First-principles data

Compound & Space group & Theory & ε′(633 nm) & Dielectric loss factor ε″ at 633 nm wavelength \\
\hline
Pd2RhTe6 & C2/m & r2SCAN+rVV10 & -0.56 & 21 \\
Sc3Se4 & C2/m & DFT (r2SCAN) & 6.5 & 0.96 \\
Y2Pd3ZnGe4 & P-4m2 & DFT (r2SCAN) & -1.6 & 14 \\
Ta4W3Ru & Pmmm & DFT (r2SCAN) & -1.4 & 25 \\
La2Ru2GaSn & Cm & DFT (r2SCAN) & 5.3 & 21 \\
RbSrSnSe3 & Cmcm & r2SCAN+rVV10 & 4.3 & 0.52 \\
ZrRh2Pt & P4/mmm & DFT (r2SCAN) & 6.9 & 17 \\
MgRh2Zn & Fm-3m & DFT (r2SCAN) & -2.8 & 9.0 \\
Sc2MgAg2Au2In & P-4m2 & DFT (r2SCAN) & -5.8 & 10 \\
YAlSn & Cmcm & DFT (r2SCAN) & 3.1 & 24 \\
ZrTi2In4 & I4/mmm & DFT (r2SCAN) & 6.1 & 19 \\
Ag3Zn2 & C2/m & DFT (r2SCAN) & -17 & 5.6 \\